Calculated properties

| crystal | system | functional | remark | net Rh growth per cycle (300 °C) [atoms/nm²] | net Rh growth per cycle (400 °C) [atoms/nm²] |
|---|---|---|---|---|---|
| thermal atomic layer deposition of Rh on Rh(111) using [RhCl(CO)2]2 and H2 | doses: 10 Pa for 2 s then 100 Pa for 10 s, with 5 s purges | a mean-field microkinetic model on rev-vdW-DF2 (worse than guessing on published processes) | this model missed its lab check; the model has no sink for the precursor's carbon, so any that stays limits growth; unlimited, CVD-like growth from an endless supply of gas | 10 | 230 |